First-principles data

Within HSE06, Mg on Si's site next to interstitial H in 4H-SiC (space group P63mc) (4H polytype, charge +1, spin 1, on the quasi-cubic site of Si, about Cs symmetry) is found to have a net spin on all the C atoms of 1.85 electrons, a net spin on all the H atoms of 0.00 electrons, a net spin on all the Mg atoms of 0.09 electrons and a net spin on all the Si atoms of 0.06 electrons.